Computed values

Within DFT (r2SCAN), the P21/c monoclinic phase of ZrO2 with Y dopants at 6.25% of cation sites and charge-neutralizing O vacancies at 1.56% of sites (epitaxially strained to the (001) plane of the polar phase at -2% biaxial strain, in its own lowest-energy orientation, single Zr30Y2O63 SQS) (remark: not checked against measurements) is found to have a ΔE vs. polar Pca21 film of -26.0 meV per formula unit.
monoclinic (P21/c) HfO2 with Si on 6.25% of the cation sites (clamped to the polar phase's (111) plane at -1% biaxial strain, in its own lowest orientation, one quasi-random Hf30Si2O64 cell) was studied in DFT (PBEsol) (remark: not checked against measurements; the monoclinic phase is strongly distorted), where its ΔE vs. polar Pca21 film equals -16.5 meV per formula unit.
Within HSE06 on r²SCAN+rVV10 geometries, Pca2₁ ZrO2 with 6.25% Sc on cation sites, compensated by vacancies on 1.56% of O sites (epitaxially strained to the (001) plane of the polar phase at +1% biaxial strain, in its own lowest-energy orientation, single Zr30Sc2O63 SQS) (remark: not checked against measurements) is found to have a ΔE vs. polar Pca21 film of -5.8 meV per formula unit.
Within DFT (LDA), antipolar orthorhombic (Pbca) ZrO2 with Y on 6.25% of the cation sites and Ta on 6.25% of the cation sites (clamped to the polar phase's (001) plane at 0% biaxial strain, in its own lowest orientation, one quasi-random Zr28Y2Ta2O64 cell) (remark: not checked against measurements) is found to have a ΔE vs. polar Pca21 film of -13.2 meV per formula unit.
Within DFT (LDA), tetragonal (P42/nmc) HfO2 with Al on 6.25% of the cation sites and compensating vacancies on 1.56% of the O sites (clamped to the polar phase's (001) plane at -1% biaxial strain, in its own lowest orientation, one quasi-random Hf30Al2O63 cell) (remark: the same calculation in r2SCAN+rVV10 missed its lab check; the tetragonal cell is distorted, and is tetragonal only on average) is found to have a ΔE vs. polar Pca21 film of 23.7 meV per formula unit.
Within DFT (LDA), polar orthorhombic (Pca21) HfO2 with Ca on 3.12% of the cation sites and compensating vacancies on 1.56% of the O sites (clamped to the polar phase's (001) plane at -3% biaxial strain, in its own lowest orientation, one quasi-random Hf31CaO63 cell) (remark: not checked against measurements) is found to have a ΔE vs. polar Pca21 film of -63.8 meV per formula unit.
Within HSE06 on r²SCAN+rVV10 geometries, antipolar orthorhombic (Pbca) Hf0.5Zr0.5O2 with Al on 6.25% of the cation sites and compensating vacancies on 1.56% of the O sites (clamped to the polar phase's (001) plane at 0% biaxial strain, in its own lowest orientation, one quasi-random Hf15Zr15Al2O63 cell) (remark: not checked against measurements) is found to have a ΔE vs. polar Pca21 film of 10.4 meV per formula unit.
Pca2₁ ZrO2 with 3.12% Ba on cation sites, compensated by vacancies on 1.56% of O sites (epitaxially strained to the (001) plane of the polar phase at +2% biaxial strain, in its own lowest-energy orientation, single Zr31BaO63 SQS) was studied in DFT (r2SCAN) (remark: not checked against measurements), where its ΔE vs. polar Pca21 film equals -14.7 meV per formula unit.